| crystal | symmetry | system | functional | remark | log10 of the mass-transport (not tracer) diffusion coefficient of whole formula units in cm²/s at 100 °C | log10 of the mass-transport (not tracer) diffusion coefficient of whole formula units in cm²/s at 300 °C | log10 of the mass-transport (not tracer) diffusion coefficient of whole formula units in cm²/s at 400 °C | Arrhenius prefactor of the formula-unit diffusivity for net mass transport, non-tracer [cm²/s] |
|---|---|---|---|---|---|---|---|---|
| cobalt disilicide (CoSi2) | #225 | Si-rich by 0.2 at.% | r²SCAN + transition-state theory with r²SCAN vibrations | this method missed its lab check on diffusion in compounds; the vibrations may not be converged with the k-points; a lower path may exist | -45.1 | -30.7 | -26.7 | 0.0001 |